Calculated properties

Formula  Space group  System  Method  Remark  Result
wurtzite SiC(10-10) surface  -  8.0 Å film, hydrogen-capped  PBEsol  -  γ (relative to bulk and molecular H₂) -0.014 J/m²
NbSiC₂(11-20) surface  #160  9.6 Å film  r²SCAN+rVV10  doubtful: it includes the strain energy of another functional's geometry  surface energy per unit area 2.0 J/m²
CuAl2-type Ta₂Ni  -  point defect Zn_Ni, 1 in 8  PBEsol  -  a 6.187 Å; lattice parameter c 4.808 Å; mean dopant–neighbour distance over the 10 closest atoms 2.613 Å; relative change in volume per atom 0.808 %
ZrTi₂N₃  #164  point defect Vac_Zr⁰, 24-atom cell  optB88-vdW  -  density of states within about 0.4 eV of the Fermi energy 0.363 states/eV per atom
GeSnO₄(010) surface  #65  6.6 Å film  TPSS  -  computed direct band gap 1.594 eV
rhombohedral BiFeO₃  #161  point defect Vac_Bi⁰, 30-atom cell  PBEsol  -  mean radial shift ⟨Δr⟩ of the defect's first neighbours (negative if inward) 0.255 Å; largest atomic shift in the host crystal 0.307 Å
Sn2Ge3Si7  P3m1  Bi substituting for Sn (next to 4 Si), 1 in 6  vdW-DF2  -  density of states within about 0.4 eV of the Fermi energy 0.186 states/eV per atom
CuZr₂(001) surface  #139  22.1 Å film  SevenNet-0 (machine-learned potential)  -  surface energy per unit area 1.8 J/m²
In₄GaAlP₆  #1  point defect Pb_In (site 1 of 4), 1 in 16  PBEsol  -  a 4.063 Å; b 8.118 Å; lattice parameter c 9.123 Å; mean dopant–neighbour distance over the 4 closest atoms 2.667 Å; relative change in volume per atom 1.022 %
CaCuF₄  #140  point defect Vac_Cu⁰, 24-atom cell  PBE  doubtful: the moment doesn't fit the electron count, so bands are partly filled on this k-mesh  net μ_spin per cell 2.694 μ_B; maximum local spin moment 0.951 μ_B
Mg₃Sn  -  (0001) slab, about 10 Å thick  PBEsol  -  a 6.287 Å; avg. NN distance rNN 3.100 Å; z_max − z_min of the atomic positions 7.808 Å
WMoO₆  #6  2D sheet, 1 layer  PBE0@PBE  doubtful  CBM depth below vacuum 6.3 eV
Ti3O2  R-3c  (10-11) surface, 4.2 Å film  PBE  doubtful: it includes the strain energy of another functional's geometry  surface energy per unit area 1.6 J/m²
Ga2BAsSb2  Imm2  (100) surface, 4.0 Å film  SevenNet-0 (machine-learned potential)  -  surface energy per unit area 0.3 J/m²
Sb₈Se₆Te₃S₃  -  2D sheet  PBEsol+D3(BJ)  doubtful: it includes the strain energy of another functional's geometry  enthalpy of mixing from the two-dimensional end members Sb₄Se₃Te₃ and Sb₄Se₃S₃ of the same structure type 8.988 meV atom⁻¹
GeAs  -  sheet  HSE06  -  computed band gap 2.1 eV
TiTaSi4  P-1  Ni substituting for Si (next to 4 Si, 3 Ta and 1 Ti), 1 in 24  MACE-MPA-0 (machine-learned potential)  -  energy of substitution 0.0 eV
BiSbTe₃  #160  2D sheet, 1 layer  PBE+D3  -  ionisation energy 5.1 eV
TaW6Mo  P2/m  neutral Mo-on-Ta antisite, 32-atom cell, from the pure elements  MACE-MPA-0 (machine-learned potential)  -  defect formation energy 0.3 eV
In₂ScAlO₆  #187  point defect Vac_Sc⁰, 40-atom cell  PBEsol  -  net μ_spin per cell 3 μ_B; maximum local spin moment 0.485 μ_B
BaCd2Sb2  P-3m1  neutral H interstitial, 30-atom cell, from the pure elements  PBEsol  -  defect formation energy 0.9 eV
InLiO  P4/mmm  Co substituting for Li, 25% Co  PBEsol  -  a 2.891 Å; lattice parameter c 4.810 Å; mean dopant–neighbour distance over the 4 closest atoms 1.899 Å; relative change in volume per atom 1.431 %
Hf3Si3N8  R3  neutral N vacancy (next to 2 Si), 28-atom cell, from the pure elements  PBEsol  doubtful: it includes the strain energy of another functional's geometry  defect formation energy 4.3 eV
Al₂GeSiO₇  #8  -  PBEsol  -  E_f -2.6 eV atom⁻¹
2H-CuAlO₂(11-20) surface  -  7.1 Å film  RPBE  -  ionisation energy 4.4 eV
ZnSn₂O₅(001) surface  #63  15.6 Å film  LAK  doubtful: it includes the strain energy of another functional's geometry  surface energy per unit area 1.9 J/m²
Al₃PAsSb  #156  point defect Vac_Al⁰ (next to 3 As and 1 Sb), 24-atom cell, from the pure elements  MACE-MPA-0 (machine-learned potential)  -  defect formation energy 2.4 eV
Sn₃Si₅  #156  point defect B_Si (site 3 of 5), 1 in 20  PBEsol  doubtful: it includes the strain energy of another functional's geometry  energy of substitution 0.5 eV
NaGeSiN₃  #8  -  PBE  -  E_f -0.6 eV atom⁻¹
ThTe2I2  C2/m  sheet, 1 layer  LDA  -  computed band gap 1.4 eV
YLuO3  C2/m  -  r²SCAN  -  static relative permittivity 21
MoSeTe  #187  point defect Br_Se, 1 in 8  PBE  doubtful: the moment doesn't fit the electron count, so bands are partly filled on this k-mesh  net μ_spin per cell 0.561 μ_B; maximum local spin moment 0.205 μ_B